Within HSE06 on r2SCAN geometries, a Zn atom (bonded to 5 O; 3.85 Å from the defect) at an O vacancy holding one H (charge +1; as H on metal; the missing O was bonded to 2 In and 1 Zn; nearest metals Zn at 1.9 Å, In at 2.1 Å, In at 2.3 Å, Ga at 3.2 Å and Ga at 3.3 Å) in amorphous InGaZnO₄ generated with a cooling rate of 270 K/ps (remark: such values missed their lab check; a learned potential made the glass) is found to have a ⁶⁷Zn quadrupole coupling C_Q (eQV_zz/h) of 33.5 MHz. A Zn atom (bonded to 3 O; to 4 O without the defect; 1.48 Å from the defect) at an O vacancy holding one H (charge -1; as H on metal; the missing O was bonded to 1 In and 3 Zn; nearest metals Zn at 1.5 Å, Zn at 1.7 Å, Zn at 1.8 Å, Zn at 2.6 Å and Zn at 2.9 Å) in In-Zn-O in the amorphous phase (In:Zn at. ratio 1:3) was studied in LAK on r2SCAN geometries (remark: such values missed their lab check; a learned potential made the glass; metals trap two of the electrons, and in HSE06 such forms are almost never as stable as charge +1), where its ⁶⁷Zn quadrupole coupling C_Q (eQV_zz/h) equals 14.5 MHz.